Simulation summary

| Crystal | Symmetry | Case | Method | A(¹³C) principal value (smallest in magnitude) [MHz] | Intermediate-magnitude principal value of the ¹³C hyperfine tensor [MHz] | Largest-magnitude principal value of the ¹³C hyperfine tensor [MHz] | Core-polarization correction to the ¹³C Fermi-contact hyperfine coupling [MHz] |
|---|---|---|---|---|---|---|---|
| 4H-carborundum | P6_3mc, No. 186 | N interstitial, 4H polytype, charge +2, spin 1/2, about Cs symmetry, nucleus: C with 4 Si at 1.84 to 1.90 Å, 2.73 Å from the atom with the most spin, mean of 2 alike | HSE06 | 4.99 | 5.15 | 13.9 | -2.72 |
| cubic diamond (carbon) | - | lattice vacancy, charge +1, spin 1/2, about C2v symmetry, nucleus: C with 4 C at 1.50 to 1.56 Å, 1.5 Å from the atom with the most spin, mean of 4 alike | HSE06 | -13.2 | -16.3 | -17.5 | 1.73 |